Computed values

ωB97M-V//ωB97X-D3(BJ) gives gaseous ZrF3(OH) (name: trifluoro(hydroxo)zirconium) an O 2p character of the orbital vacated on vertical ionization of 86 %, a F 2p character of the orbital vacated on vertical ionization of 9 %, a Zr 4d character of the orbital vacated on vertical ionization of 4 % and an RMS radius of the orbital vacated by vertical ionization of 1.2 Å. ωB97M-V//ωB97X-D3(BJ) predicts that gaseous Sr(OH)2 (name: dihydroxostrontium) has an O 2p character of the orbital vacated on vertical ionization of 98 % and an RMS radius of the orbital vacated by vertical ionization of 2.3 Å. ωB97M-V//ωB97X-D3(BJ) gives gaseous H2SO4 (name: sulfuric acid) an O 2p character of the orbital vacated on vertical ionization of 96 % and an RMS radius of the orbital vacated by vertical ionization of 1.6 Å. ωB97M-V//ωB97X-D3(BJ) predicts that gaseous ZrCl2(OMe)2 (name: dichlorodimethoxozirconium) has an O 2p character of the orbital vacated on vertical ionization of 68 %, a H 1s character of the orbital vacated on vertical ionization of 13 %, a Cl 3p character of the orbital vacated on vertical ionization of 10 %, a C 2p character of the orbital vacated on vertical ionization of 7 % and an RMS radius of the orbital vacated by vertical ionization of 2.3 Å. ωB97M-V//ωB97X-D3(BJ) predicts that gaseous SiH3(OAc) (name: (acetato)silane) has an O 2p character of the orbital vacated on vertical ionization of 86 %, a C 2p character of the orbital vacated on vertical ionization of 8 % and an RMS radius of the orbital vacated by vertical ionization of 1.4 Å. ωB97M-V//ωB97X-D3(BJ) predicts that gaseous ZnEt(OSiMe3) (name: ethyl(trimethylsiloxo)zinc) has an O 2p character of the orbital vacated on vertical ionization of 43 %, a C 2p character of the orbital vacated on vertical ionization of 42 % and an RMS radius of the orbital vacated by vertical ionization of 1.9 Å. ωB97M-V//ωB97X-D3(BJ) gives gaseous TiCl3(OtBu) (name: (tert-butoxo)trichlorotitanium) an O 2p character of the orbital vacated on vertical ionization of 38 %, a Cl 3p character of the orbital vacated on vertical ionization of 33 %, a C 2p character of the orbital vacated on vertical ionization of 22 % and an RMS radius of the orbital vacated by vertical ionization of 2.3 Å. ωB97M-V//ωB97X-D3(BJ) gives gaseous BF3(thf) (name: trifluoro(tetrahydrofuran)boron) an O 2p character of the orbital vacated on vertical ionization of 55 %, a H 1s character of the orbital vacated on vertical ionization of 21 %, a C 2p character of the orbital vacated on vertical ionization of 16 %, a F 2p character of the orbital vacated on vertical ionization of 6 % and an RMS radius of the orbital vacated by vertical ionization of 1.6 Å. ωB97M-V//ωB97X-D3(BJ) predicts that gaseous BF3(OMe2) (name: (dimethyl ether)trifluoroboron) has an O 2p character of the orbital vacated on vertical ionization of 59 %, a H 1s character of the orbital vacated on vertical ionization of 20 %, a C 2p character of the orbital vacated on vertical ionization of 11 %, a F 2p character of the orbital vacated on vertical ionization of 8 % and an RMS radius of the orbital vacated by vertical ionization of 1.5 Å. ωB97M-V//ωB97X-D3(BJ) predicts that gaseous IrO2(OH)2 (name: dihydroxodioxoiridium) has an O 2p character of the orbital vacated on vertical ionization of 60 %, an Ir 5d character of the orbital vacated on vertical ionization of 40 % and an RMS radius of the orbital vacated by vertical ionization of 1.6 Å. ωB97M-V//ωB97X-D3(BJ) gives gaseous Nb(OEt)5 (name: pentaethoxoniobium) an O 2p character of the orbital vacated on vertical ionization of 77 %, a H 1s character of the orbital vacated on vertical ionization of 10 %, a C 2p character of the orbital vacated on vertical ionization of 10 % and an RMS radius of the orbital vacated by vertical ionization of 2.0 Å. ωB97M-V//ωB97X-D3(BJ) gives gaseous COF2 (name: carbonyl fluoride) an O 2p character of the orbital vacated on vertical ionization of 80 %, a F 2p character of the orbital vacated on vertical ionization of 16 % and an RMS radius of the orbital vacated by vertical ionization of 1.1 Å. ωB97M-V//ωB97X-D3(BJ) gives gaseous PbOCl (name: chlorooxolead) an O 2p character of the orbital vacated on vertical ionization of 48 %, a Cl 3p character of the orbital vacated on vertical ionization of 20 %, a Pb 6s character of the orbital vacated on vertical ionization of 14 %, a Pb 6p character of the orbital vacated on vertical ionization of 14 % and an RMS radius of the orbital vacated by vertical ionization of 2.0 Å. ωB97M-V//ωB97X-D3(BJ) gives gaseous cyclopentanone an O 2p character of the orbital vacated on vertical ionization of 63 %, a C 2p character of the orbital vacated on vertical ionization of 30 % and an RMS radius of the orbital vacated by vertical ionization of 1.6 Å. ωB97M-V//ωB97X-D3(BJ) gives gaseous PO(OH)2 (name: dihydroxooxophosphorus) an O 2p character of the orbital vacated on vertical ionization of 44 %, a P 3p character of the orbital vacated on vertical ionization of 24 %, a P 3s character of the orbital vacated on vertical ionization of 23 %, a weight of the vertical-ionisation hole orbital outside the span of the occupied free-atom shells of 7 % and an RMS radius of the orbital vacated by vertical ionization of 1.6 Å. ωB97M-V//ωB97X-D3(BJ) predicts that gaseous NiO(OH) (name: hydroxooxonickel) (remark: spin-contaminated) has an O 2p character of the orbital vacated on vertical ionization of 77 %, a Ni 3d character of the orbital vacated on vertical ionization of 22 % and an RMS radius of the orbital vacated by vertical ionization of 1.2 Å. ωB97M-V//ωB97X-D3(BJ) predicts that gaseous (COF)2 (name: oxalyl fluoride) has an O 2p character of the orbital vacated on vertical ionization of 79 %, a F 2p character of the orbital vacated on vertical ionization of 10 %, a C 2s character of the orbital vacated on vertical ionization of 5 % and an RMS radius of the orbital vacated by vertical ionization of 1.8 Å. ωB97M-V//ωB97X-D3(BJ) predicts that gaseous SiO(OH)2 (name: dihydroxooxosilicon) has an O 2p character of the orbital vacated on vertical ionization of 92 %, a Si 3p character of the orbital vacated on vertical ionization of 6 % and an RMS radius of the orbital vacated by vertical ionization of 1.2 Å. ωB97M-V//ωB97X-D3(BJ) gives gaseous MeOCH2CH2OMe (name: 1,2-dimethoxyethane) an O 2p character of the orbital vacated on vertical ionization of 72 %, a H 1s character of the orbital vacated on vertical ionization of 20 %, a C 2p character of the orbital vacated on vertical ionization of 7 % and an RMS radius of the orbital vacated by vertical ionization of 2.2 Å. ωB97M-V//ωB97X-D3(BJ) predicts that gaseous Si(O)MeF (name: fluoro(methyl)oxosilicon) has an O 2p character of the orbital vacated on vertical ionization of 85 %, a Si 3p character of the orbital vacated on vertical ionization of 5 %, a C 2p character of the orbital vacated on vertical ionization of 4 % and an RMS radius of the orbital vacated by vertical ionization of 1.2 Å. ωB97M-V//ωB97X-D3(BJ) gives gaseous TeO2Cl2 (name: dichlorodioxotellurium) an O 2p character of the orbital vacated on vertical ionization of 93 %, a Cl 3p character of the orbital vacated on vertical ionization of 4 % and an RMS radius of the orbital vacated by vertical ionization of 1.4 Å. ωB97M-V//ωB97X-D3(BJ) predicts that gaseous SeO2Cl (name: chlorodioxoselenium) (remark: spin-contaminated) has an O 2p character of the orbital vacated on vertical ionization of 63 %, a Cl 3p character of the orbital vacated on vertical ionization of 14 %, a Se 4p character of the orbital vacated on vertical ionization of 10 %, a Se 4s character of the orbital vacated on vertical ionization of 10 % and an RMS radius of the orbital vacated by vertical ionization of 1.7 Å. ωB97M-V//ωB97X-D3(BJ) gives gaseous Mg(OAc)2 (name: bis(acetato)magnesium) an O 2p character of the orbital vacated on vertical ionization of 96 % and an RMS radius of the orbital vacated by vertical ionization of 2.3 Å. ωB97M-V//ωB97X-D3(BJ) gives gaseous Cu(OAc) (name: (acetato)copper) an O 2p character of the orbital vacated on vertical ionization of 54 %, a Cu 3d character of the orbital vacated on vertical ionization of 42 % and an RMS radius of the orbital vacated by vertical ionization of 1.5 Å. ωB97M-V//ωB97X-D3(BJ) gives gaseous ReO3(OH) (name: hydroxotrioxorhenium) an O 2p character of the orbital vacated on vertical ionization of 99 % and an RMS radius of the orbital vacated by vertical ionization of 1.6 Å. ωB97M-V//ωB97X-D3(BJ) predicts that gaseous GaMe2(OtBu) (name: (tert-butoxo)dimethylgallium) has an O 2p character of the orbital vacated on vertical ionization of 50 %, a C 2p character of the orbital vacated on vertical ionization of 37 %, a H 1s character of the orbital vacated on vertical ionization of 4 % and an RMS radius of the orbital vacated by vertical ionization of 2.0 Å.